Computed values

SevenNet-l3i5 (machine-learned potential) run on rhombohedral CuPdSn₆ (space group R3̄) finished: formation enthalpy = -0.1 eV/atom
SevenNet-l3i5 (machine-learned potential) run on orthorhombic ThTeF₂ (space group Pmmn) (remark: doubtful: it relaxed to a cell whose proportions differ from the given one's by over 8%) finished: formation enthalpy = -3.0 eV/atom
PBEsol run on orthorhombic InGaSb₂ (space group Cmmm) finished: formation enthalpy = 0.1 eV/atom
BEEF-vdW run on tetragonal OsIn₃ (space group P4₂/mnm) finished: formation enthalpy = 0.1 eV/atom
PET-MAD-S 1.6 (machine-learned potential) run on cubic CaInBr₆ (space group Fm3̄m) finished: formation enthalpy = -1.3 eV/atom
LDA run on orthorhombic Sc₆Ru₃Ir₂ (space group Immm) (remark: doubtful: it includes the strain energy of another functional's geometry) finished: formation enthalpy = -0.7 eV/atom
N12 run on monoclinic Pt₃AgAu (space group Cm), Cm order (remark: doubtful: it includes the strain energy of another functional's geometry) finished: formation enthalpy = 0.0 eV/atom
SevenNet-l3i5+D3(BJ) (machine-learned potential) run on triclinic C₆H₈Tl₂O₄ (space group P1̄) finished: formation enthalpy = -0.3 eV/atom